crystal, theory, remark, result
Ga3Mo gate on amorphous ZrO2, DFT (r2SCAN), a learned potential made the glass, Φm of the separated electrode 4.299 eV; work of adhesion Wad for rigid separation 0.977 J/m^2
Hf-terminated orthorhombic perovskite-structured SrHfO3(101)–Ag(001) interface, r2SCAN+rVV10 with HSE06 band edges, -, n-SBH 2.29 eV